Computed values

[r²SCAN] PtBe12 (I4/mmm): formation energy = -0.09 eV per atom
[r2SCAN+rVV10] Na2TlGdI6 (C2): formation energy = -1.35 eV per atom